Calculated properties

[PET-OMAD-S (machine-learned potential)] NbW₃ (P4/mmm) (remark: without LO-TO splitting): top optical phonon = 251 cm-1
[PET-OMAD-S (machine-learned potential)] RuSn₂ (I4/mcm), +2% biaxial strain in the (110) plane (remark: without LO-TO splitting): top optical phonon = 220 cm-1
[DFT (r2SCAN)] AgCNSe (Pnnm) (remark: without LO-TO splitting): top optical phonon = 2206 cm-1
[DFT (PBEsol)] NiAuTe (F4̄3m), on the lattice of NiCuTe (remark: without LO-TO splitting): top optical phonon = 251 cm-1
[MACE-MPA-0 (machine-learned potential)] InGa3NP2As (Pmm2), -1.5% biaxial strain in the (001) plane (remark: without LO-TO splitting): top optical phonon = 463 cm-1
[HSE06+D3(BJ)] Zr₃TiP₂Te₄ (Pm) (remark: without LO-TO splitting): top optical phonon = 401 cm-1
[MACE-MPA-0 (machine-learned potential)] EuP₂O₄I (P4/mmm) (remark: without LO-TO splitting): top optical phonon = 494 cm-1
[DFT (PBEsol)] ScMo₅ (Cmmm) (remark: without LO-TO splitting): top optical phonon = 286 cm-1